First-principles data

Task: estimate the PBEsol result for Pd6 cluster adsorbed on clean TiC(100) (lowest-lying isomer found, unreacted with the support) (remark: the same calculation in r2SCAN+rVV10 missed its lab check).
Answer: binding energy per atom against isolated adatoms (positive if bound) 0.50 eV, energy to detach one atom as an isolated adatom 0.78 eV, energy per atom relative to the bulk metal 0.36 eV, binding energy per atom against free atoms (positive if bound) 4.09 eV, energy to split into adsorbed clusters of 4 and 2 atoms 0.84 eV and energy to split into adsorbed clusters of 3 and 3 atoms 1.04 eV

Q: What does binary-encounter-Bethe (BEB) theory on G0W0 levels//ωB97X-D3(BJ) give for gaseous TaCl4(NHMe) (name: tetrachloro(methylamido)tantalum) (remark: not checked against measurements)?
A: The peak total electron-impact ionization cross section is 23.6 Å² and the electron energy at the peak of the ionization cross section is 70 eV.

Q: What does r2SCAN give for an O atom (bonded to 1 In, 1 Ga and 2 Zn; 3.05 Å from the defect) at an O vacancy holding two H (charge +2; as one H on metal and a hydroxyl; the missing O was bonded to 2 In and 2 Zn; nearest metals In at 1.9 Å, Zn at 2.1 Å, Zn at 2.2 Å, Ga at 3.1 Å and In at 3.2 Å) in amorphous In-Ga-Zn-O (In:Ga:Zn = 1:1:4) (remark: not checked against measurements; a learned potential made the glass; without the cell's charged background, about 0.2 eV higher per unit of positive charge; with the core hole its sign may differ)?
A: The initial-state O 1s binding-energy shift (relative to its element's mean in the defect-free film) is 0.65 eV and the initial-state O 1s binding-energy shift (relative to the same atom without the defect) is 0.22 eV.

Task: estimate the PBEsol result for interfacial Mg in the Rh(111)/bcc-Ta(110) coincidence-lattice supercell (A = 0.75 nm² per solute, coincidence lattice of 6:5 surface meshes, azimuthal rotation 19.5°, Ta strained by -0.4% and -2.4%) (remark: the same calculation in r2SCAN missed its lab check; an idealized interface, with no sites tried inside the Ta; the conductor would break within itself first).
Answer: Rice-Wang change in the work of separation per solute atom (negative if embrittling) (solute on the Ta fracture surface) 0.39 eV

Task: estimate the LAK on r2SCAN geometries result for a Zn atom (neighbours O at 1.97, 1.99 and 2.03 Å; H at 1.54 Å; nearest metal Zn at 2.97 Å; 1.54 Å from the defect) at an O vacancy with one H 2.6 Å away (charge -1; as H on metal; the missing O was bonded to 2 In and 2 Zn; the metals nearest to the vacant site are In at 1.6 Å, In at 1.9 Å, Zn at 2.6 Å, Zn at 2.7 Å and Zn at 2.9 Å) in amorphous In-Ga-Zn-O (In:Ga:Zn = 5:1:6) (remark: such values missed their lab check; a learned potential made the glass; it may ionize in a larger cell; metals trap two of the electrons, and in HSE06 such forms are almost never as stable as charge +1).
Answer: quadrupole coupling C_Q of ⁶⁷Zn -25.4 MHz and field-gradient asymmetry η 0.32

Task: estimate the r2SCAN on HSE06 geometries result for a La-on-Zr substitution complexed with a Nb-on-Zr substitution (LaZr–NbZr) in monoclinic zirconium(IV) oxide (charge -1, spin 1/2, about C1 symmetry, nucleus: O with 3 Zr at 2.08 to 2.35 Å, 1 Nb at 2.25 Å and 1 O at 2.39 Å, 2.25 Å from the atom with the most spin) (remark: the sign means little, as η is near 1).
Answer: quadrupole coupling eQVzz/h of ¹⁷O -1.34 MHz

Task: estimate the G0W0@ωB97X-D3(BJ)//ωB97X-D3(BJ) result for gaseous InCl2(NHtBu) (name: (tert-butylamido)dichloroindium).
Answer: binding energy of occupied level 1 (counted from the highest, with levels of like energy grouped) 9.3 eV

Q: What does PBEsol on r2SCAN geometries give for a substitutional W impurity (WAg) in Ag (metallic silver) in Fm-3m, #225 (remark: not checked against measurements)?
A: The solution energy (against bulk W) is 3.10 eV.